According to DFT-r2SCAN, Ti₄CSb₂N in #164 has a mean atomic volume of 14.7 A^3/atom.

According to DFT-r2SCAN, the palladium gold antimonide Pd₁₂Au₆Sb in #148 has a mean atomic volume of 15.9 A^3/atom.

According to r2SCAN+U, the magnesium gallium vanadium oxide MgGaVO₄ in #91 has a mean atomic volume of 10.3 A^3/atom.

At the DFT-r2SCAN level, the rubidium potassium technetium oxide Rb₃KTc₂O₈ in #164 shows a mean atomic volume of 19.7 A^3/atom.

According to DFT-r2SCAN, Sr2Pt3GaAl4 in P-4m2 has a mean atomic volume of 20.0 A^3/atom.

According to DFT-r2SCAN, SrCu₅In intermetallic in #119 has a mean atomic volume of 16.4 A^3/atom.

At the DFT-r2SCAN level, Ti₂PtAu intermetallic in #123 shows a mean atomic volume of 16.1 A^3/atom.

According to r2SCAN+rVV10, CsMgI3 in P63/mmc has a mean atomic volume of 40.1 A^3/atom.